* SbSeCl (P2_1/m, monoclinic), same cell size and shape as AsSeCl: HSE06+D3(BJ) computed smallest valence-to-conduction band gap at the same k-point 1.496 eV
* Cs2SrHgCl6 (Fm-3m, cubic): HSE06 hybrid DFT computed smallest valence-to-conduction band gap at the same k-point 4.392 eV